First-principles data

Task: estimate the transition-state theory on rev-vdW-DF2//r2SCAN+rVV10 result for the reaction [C6H6N]* + HfCp(OMe)3 → OMe* + [C6H6N]Hf(C5H5)(OMe)2 (HfCp(OMe)3 = (cyclopentadienyl)trimethoxohafnium) at a full inhibitor layer of aniline (bound by aniline + OH* → C6H6N* + H2O; 4.2 per nm²) on amorphous HfO2 with 6.7 OH per 100 Å² of surface (surface cell area 1.19 nm², p = 10 Pa) (remark: not checked against measurements; one patch of a glass that a learned potential made; with estimated vibrations).
Answer: Arrhenius activation energy of the reaction from the adsorbed state (250 °C) 1.79 eV, log10 of the rate constant of the reaction from the adsorbed state in s⁻¹ (250 °C) -9.7, log10 of the reverse rate constant in s⁻¹ (250 °C) -5.7 and log10 of the reaction probability per collision (250 °C) -23.5